PBEsol on HSE06 geometries gives a vacancy–Mg defect pair (V$_{N}$–Mg$_{Si}$) in beta-N$_4$Si$_3$ (space group P6$_3$/m, No. 176) (charge -2, spin 1/2, on the N site with 3 Si at a mean 1.73 Å, about Cs symmetry, nucleus: N with 3 Si at 1.72 to 1.78 Å, 1.78 Å from the atom with the most spin, mean of 2 alike) an isotropic ¹⁴N hyperfine coupling a of 17.9 MHz, an axial ¹⁴N hyperfine coupling b (A∥ = a + 2b) of 1.90 MHz, a quadrupole coupling eQVzz/h of ¹⁴N of -2.12 MHz and a net spin on the atom (in its Voronoi cell) of 0.043 electrons.

HSE06 gives a H–Fe defect pair (H$_{i}$–Fe$_{Ga}$) in wurtzite GaN (charge +1, spin 5/2, about C3v symmetry, nucleus: N with 1 H at 1.01 Å and 3 Ga at 1.95 Å, 3.06 Å from the atom with the most spin) an isotropic ¹⁴N hyperfine coupling a of 0.24 MHz, an axial ¹⁴N hyperfine coupling b (A∥ = a + 2b) of 0.45 MHz, a quadrupole coupling eQVzz/h of ¹⁴N of 1.77 MHz, a field-gradient asymmetry η of 0.00, a net spin on the atom (in its Voronoi cell) of 0.022 electrons and a net s spin on the atom (in its PAW sphere) of 0.001 electrons.

HSE06 gives a Ge dopant on a N site in wurtzite AlN (space group P6$_3$mc, No. 186) (charge +2, spin 3/2, about C3v symmetry, nucleus: N with 4 Al at 1.84 to 1.91 Å, 3.17 Å from the atom with the most spin, mean of 6 alike) an isotropic ¹⁴N hyperfine coupling a of 3.44 MHz, an axial ¹⁴N hyperfine coupling b (A∥ = a + 2b) of 1.25 MHz, a quadrupole coupling eQVzz/h of ¹⁴N of 0.26 MHz, a field-gradient asymmetry η of 0.41, a net spin on the atom (in its Voronoi cell) of 0.067 electrons and a net s spin on the atom (in its PAW sphere) of 0.004 electrons.

r²SCAN on HSE06 geometries predicts that a H–vacancy defect pair (H$_{i}$–V$_{Si}$) in sinoite (N$_2$OSi$_2$) (charge -2, spin 1/2, about C1 symmetry, nucleus: N with 3 Si at 1.72 to 1.75 Å, 2.65 Å from the atom with the most spin) (remark: in a test radical the isotropic part was over 25% off the all-electron value) has an isotropic ¹⁴N hyperfine coupling a of 10.7 MHz and an axial ¹⁴N hyperfine coupling b (A∥ = a + 2b) of 4.99 MHz.